Simulation summary

Calculations on the point defect Ge_{As} in Cu3AsS2Se2 (space group Fmm2) (substituted fraction x = 1/4) with DFT-r2SCAN yield a ΔE_sub of -1.14 eV. Calculations on the point defect Cu_{Mn} in V2MoMn (space group P4/mmm) (substituted fraction x = 1/8) with SOGGA (remark: doubtful: it includes the strain energy of another functional's geometry) yield a ΔE_sub of 1.17 eV. With MS0, we obtain for the point defect Au_{Zn} in V2Ir3Zn (space group P4/mmm) (substituted fraction x = 1/4) (remark: doubtful: it includes the strain energy of another functional's geometry) a ΔE_sub of 1.15 eV. With MACE-MPA-0 (machine-learned potential), we obtain for the point defect Sn_{In} (site 2 of 2) in Gd3InO6 (space group R-3) (substituted fraction x = 1/4) a ΔE_sub of 0.49 eV. Calculations on the point defect Se_{P} in B4N3P (space group Amm2) (substituted fraction x = 1/8) with MS-B86bl (remark: doubtful: it includes the strain energy of another functional's geometry) yield a ΔE_sub of 3.63 eV. With DFT-PBEsol, we obtain for the point defect S_{As} (site 1 of 5) in In7As5Sb2 (space group Cm) (substituted fraction x = 1/15) (remark: doubtful) a ΔE_sub of -0.28 eV. Calculations on the point defect P_{S} (next to 2 Hf and 1 V) in Hf2ZrVS8 (space group P2/m) (substituted fraction x = 1/16) with DFT-r2SCAN (remark: doubtful: it includes the strain energy of another functional's geometry) yield a ΔE_sub of 1.94 eV. Calculations on the point defect Cu_{Pd} (site 1 of 4) in Pd9Au2Zn (space group P4/mmm) (substituted fraction x = 1/18) with DFT-HSE06 (remark: doubtful: it includes the strain energy of another functional's geometry) yield a ΔE_sub of -0.21 eV. Calculations on the point defect Ba_{Sr} (site 2 of 2) in Sr3Ti2RuO9 (space group P-3m1) (substituted fraction x = 1/6) with DFT-r2SCAN yield a ΔE_sub of 0.28 eV. With DFT-PBEsol, we obtain for the point defect Cd_{Ag} (site 1 of 2) in Rb2Ag2GeS4 (space group C2/c) (substituted fraction x = 1/8) a ΔE_sub of 0.51 eV. With DFT-PBEsol, we obtain for the point defect Ca_{Na} (site 1 of 2) in Na2InRhO4 (space group P2/m) (substituted fraction x = 1/8) (remark: doubtful) a ΔE_sub of -1.01 eV. With AM05, we obtain for the point defect As_{W} in sanmartinite (zinc tungstate) (substituted fraction x = 1/4) (remark: doubtful: it includes the strain energy of another functional's geometry) a ΔE_sub of 6.64 eV. With DFT-HSE06, we obtain for Sn substituting for Sb (site 3 of 4) in In5Al2Sb7 (space group Imm2) (1 in 14) (remark: doubtful: it includes the strain energy of another functional's geometry) a ΔE_sub of 1.14 eV. With DFT-r2SCAN, we obtain for Ta substituting for Mn in MnAl12 (space group Im-3) (1 in 4) a ΔE_sub of 0.18 eV. With DFT-r2SCAN, we obtain for Pb substituting for Al (6-fold site) in Y3Ag2Al7 (space group C2/m) (1 in 21) a ΔE_sub of 1.16 eV. Calculations on Ti substituting for Sc in ScNi2Ag (space group P4/mmm) (1 in 8) with SevenNet-0 (machine-learned potential) yield a ΔE_sub of 0.23 eV. Calculations on the point defect Ge_{In} (next to 1 P and 3 Sb) in In2Al3P3Sb2 (space group R3m) (substituted fraction x = 1/8) with SevenNet-l3i5 (machine-learned potential) yield a ΔE_sub of 0.24 eV. With MACE-MPA-0 (machine-learned potential), we obtain for the point defect Re_{Co} in CsCl-type cobalt monosilicide (substituted fraction x = 1/16) a ΔE_sub of 0.83 eV. With DFT-r2SCAN, we obtain for the point defect Mg_{Ti} (6-fold site) in α-titanium aluminum carbide 312 (substituted fraction x = 1/24) a ΔE_sub of 3.59 eV. Calculations on the point defect Sb_{Ge} in Ni5SnGe (space group P4/mmm) (substituted fraction x = 1/4) with DFT-r2SCAN yield a ΔE_sub of 0.73 eV. With DFT-r2SCAN, we obtain for the point defect Al_{Ni} in spinel nickel germanate (substituted fraction x = 1/8) (remark: doubtful) a ΔE_sub of -2.97 eV. With DFT-PBEsol, we obtain for Hf substituting for Mo in Mo2GaC MAX phase (space group P63/mmc) (1 in 16) a ΔE_sub of -1.32 eV. With DFT-HSE06, we obtain for the point defect Se_{P} in Sc6P2S3O (space group P-1) (substituted fraction x = 1/6) a ΔE_sub of 0.25 eV. Calculations on Au substituting for Si (site 2 of 2) in two-layer pseudowollastonite (CaSiO3) (space group C2/c) (1 in 6) with DFT (LDA) (remark: doubtful: it includes the strain energy of another functional's geometry) yield a ΔE_sub of 11.58 eV.